With PBEsol, we obtain for a neutral vacant B site in AlB2-type VB2 (24-atom cell, B-rich) an E_form of 0.99 eV. Calculations on a neutral Ca-on-Pd antisite (site 2 of 4) in tetragonal Ca2MnPd9 [No. 123] (24-atom cell, from the pure elements) with r²SCAN yield an E_form of -0.27 eV. Calculations on a neutral vacant K site (next to 6 I) in tetragonal K5AuI4 [No. 139] (30-atom cell, from the pure elements) with r²SCAN yield an E_form of 4.58 eV. Calculations on a neutral Li interstitial in TeI4 [P-1] (30-atom cell, I-rich) with rVV10 yield an E_form of -1.83 eV. With r²SCAN, we obtain for a neutral vacant Se site (4-fold site) in monoclinic RbKSe5 [No. 8] (28-atom cell, from the pure elements) an E_form of 1.07 eV. Calculations on a neutral vacant S site (4-fold site) in tetragonal In5S8 [No. 119] (26-atom cell, S-rich) with HSE06 (remark: doubtful: it includes the strain energy of another functional's geometry) yield an E_form of -1.80 eV. With r²SCAN+D3(BJ), we obtain for a neutral vacant S site (site 4 of 5) in monoclinic SnPt4S10 [No. 12] (30-atom cell, from the pure elements) an E_form of 2.34 eV. Calculations on a neutral Pd-on-Rh antisite (next to 3 In, 1 Pd, 3 Rh and 4 Y) in trigonal Y2Rh3PdIn2 [No. 156] (32-atom cell, from the pure elements) with r²SCAN+SOC yield an E_form of -0.48 eV. Calculations on a neutral vacant Sn site in zinc-blende SnC (32-atom cell, C-rich) with PBEsol (remark: doubtful) yield an E_form of 8.10 eV. With vdW-DF3-opt1, we obtain for a neutral vacant Al site (12-fold site) in monoclinic YAg4Al8 [No. 12] (26-atom cell, from the pure elements) (remark: doubtful: it includes the strain energy of another functional's geometry) an E_form of 0.04 eV. With MS1, we obtain for a neutral Ga-on-La antisite in tetragonal ordered LaGa0.5Al3.5 [No. 115] (30-atom cell, from the pure elements) (remark: doubtful: it includes the strain energy of another functional's geometry) an E_form of 3.13 eV. Calculations on neutral interstitial As in tetragonal Cs2Sr2AsBi [No. 99] (24-atom cell, from the pure elements) with HSE06 yield an E_form of 0.29 eV. With r²SCAN, we obtain for neutral interstitial C in trigonal Ta2Nb3C2N3 [No. 156] (40-atom cell, from the pure elements) (remark: doubtful) an E_form of 0.82 eV. With HSE06, we obtain for neutral interstitial Cu in orthorhombic ordered In0.5Al0.5P [No. 25] (24-atom cell, from the pure elements) (remark: doubtful: it includes the strain energy of another functional's geometry) an E_form of 1.96 eV. With r²SCAN, we obtain for a neutral P-on-In antisite (site 2 of 2) in monoclinic In4Ga2P3Sb3 [No. 5] (24-atom cell, from the pure elements) an E_form of 2.28 eV. With PBEsol, we obtain for a neutral vacant Na site in rhombohedral NaBiTi2O6 [No. 146] (40-atom cell, from the pure elements) an E_form of 4.41 eV. Calculations on a neutral vacant Sn site in hexagonal ZrPdSn [No. 194] (36-atom cell, from the pure elements) with PBEsol yield an E_form of 2.39 eV. Calculations on a neutral Hf-on-Cu antisite in cubic HfCu4Al [No. 216] (48-atom cell, from the pure elements) with PET-OMAD-S (machine-learned potential) yield an E_form of 1.39 eV. With SG4, we obtain for a neutral Cd-on-As antisite in Cd2Sn2AsSb3 [C2] (32-atom cell, from the pure elements) (remark: doubtful: it includes the strain energy of another functional's geometry) an E_form of 1.11 eV. With r²SCAN, we obtain for a neutral vacant Lu site in triclinic LuWO4Cl [No. 2] (42-atom cell, from the pure elements) (remark: doubtful: it includes the strain energy of another functional's geometry) an E_form of 13.75 eV. With r²SCAN, we obtain for a neutral vacant Si site (site 3 of 5) in triclinic ordered Sn0.5Si2.5Ge2C [No. 1] (24-atom cell, from the pure elements) an E_form of 1.66 eV. With HSE06, we obtain for a neutral vacant Sr site in tetragonal SrAg6As2 [No. 123] (36-atom cell, from the pure elements) (remark: doubtful: it includes the strain energy of another functional's geometry) an E_form of 3.83 eV. Calculations on a neutral vacant Hg site in tetragonal HgBa2CuO4 [No. 123] (32-atom cell, from the pure elements) with vdW-DF-cx (remark: doubtful: it includes the strain energy of another functional's geometry) yield an E_form of 1.88 eV. Calculations on a neutral Mg-on-Al antisite (4-fold site) in orthorhombic BaMgAl2Si [No. 44] (25-atom cell, from the pure elements) with r²SCAN+D3(BJ)-ATM yield an E_form of -0.11 eV.